Li2Ga, slab cut parallel to the (010) plane, slab thickness of about 9 Å by r2SCAN+rVV10 (remark: doubtful) → density of states N(E) averaged over approximately EF ± 0.2 eV 0.400 states/eV per atom
body-centered cubic Mo, (001) surface, film thickness 7.8 Å by WC (remark: doubtful: it includes the strain energy of another functional's geometry) → γ_surf 3.76 J/m^2; vs lab value: Mo (bcc, Im-3m): mean surface energy = 2.2 J/m²
GaAlN2 [P3m1] by PBE0@PBE → calculated smallest direct gap 4.643 eV
BaPtSi3 [I4mm] by DFT-PBE → density of states N(E) averaged over approximately EF ± 0.4 eV 0.323 states/eV per atom